## tetragonal Ga₅FeLa (P4/mmm, tetragonal)
PBEsol results
remark: not the ground state; doubtful
lowest Γ-point phonon frequency excluding acoustic modes (imaginary reported as negative): 56.99 cm-1

## rhombohedral AuCo₃Ca₂ (R3̄m, rhombohedral)
MACE-MPA-0 (machine-learned potential) results
lowest Γ-point phonon frequency excluding acoustic modes (imaginary reported as negative): 55.40 cm-1

## Cs2SnF4I2 (I4/mmm)
PBEsol results
lowest Γ-point phonon frequency excluding acoustic modes (imaginary reported as negative): -69.77 cm-1

## Sr2CoN2O8 (C2/m)
MACE-MPA-0 (machine-learned potential) results
lowest Γ-point phonon frequency excluding acoustic modes (imaginary reported as negative): 45.25 cm-1